Q: What does r2SCAN give for Lu$_2$Ca$_2$O$_5$ (P4/mmm)?
A: The formation energy from the elements is -3.21 eV/atom.

Task: estimate the PBEsol result for Pt$_2$PdRh$_{21}$ (Immm).
Answer: formation energy from the elements 0.01 eV/atom

Q: What does N12 give for PbLa$_2$CaO$_6$ (R-3)?
A: The formation energy from the elements is -2.55 eV/atom.

Q: What does PBEsol give for Pb2TiSnO6 (Pmm2)?
A: The formation energy from the elements is -1.91 eV/atom.

Task: estimate the r2SCAN result for In$_3$Ni$_4$Y$_2$ (P-3m1).
Answer: formation energy from the elements -0.35 eV/atom

Task: estimate the r2SCAN result for Mo$_5$Mn$_4$Ta (P4/mmm) (remark: doubtful).
Answer: formation energy from the elements 0.16 eV/atom

Task: estimate the SCAN+rVV10 result for Na4NiO4 (C2/m) (remark: doubtful: it includes the strain energy of another functional's geometry).
Answer: formation energy from the elements -1.39 eV/atom

Task: estimate the OFR2 result for GaAl$_3$Ba$_2$O$_8$ (P3).
Answer: formation energy from the elements -2.89 eV/atom

Task: estimate the PBEsol result for PbNiFe$_2$ (P4/mmm).
Answer: formation energy from the elements 0.31 eV/atom

Task: estimate the rMS-RPBEl result for KCsSe (P4/nmm).
Answer: formation energy from the elements -1.06 eV/atom

Q: What does PET-OMat-S (machine-learned potential) give for In$_4$AgTi$_5$ (P4/mmm)?
A: The formation energy from the elements is -0.11 eV/atom.

Q: What does HSE06 give for ThOF2 (Pmmn) (remark: doubtful: it includes the strain energy of another functional's geometry)?
A: The formation energy from the elements is -4.10 eV/atom.
Measurements on ThOF2 (phase not stated) find a formation enthalpy of -1665.2 kJ/mol (298 K).

Task: estimate the HSE06 result for K3BAs2 (C2/c).
Answer: formation energy from the elements -0.40 eV/atom

Q: What does r2SCAN-L give for HgLiRbKF$_6$ (P4$_2$/mmc) (remark: doubtful: it includes the strain energy of another functional's geometry)?
A: The formation energy from the elements is -2.27 eV/atom.

Q: What does PBEsol give for Ga$_2$PtLa (Cmmm)?
A: The formation energy from the elements is -0.88 eV/atom.

Task: estimate the PET-OMAD-S (machine-learned potential) result for InTi$_4$SiC$_2$ (P-6m2).
Answer: formation energy from the elements -0.82 eV/atom